DFT results

| compound | case | method | remark | (+5/+3) charge transition level above the VBM of amorphous InGa3Zn2O8 [eV] |
|---|---|---|---|---|
| N-decorated O vacancy near the interface of amorphous HfO2 on amorphous InGa3Zn2O8 | at a depth of 0.7 Å in amorphous InGa3Zn2O8 from interface 1 | TASK | one site in one model; includes a wider rearrangement of the stack; an unsure charge correction; the same calculation in HSE06 missed its lab check | 1.71 |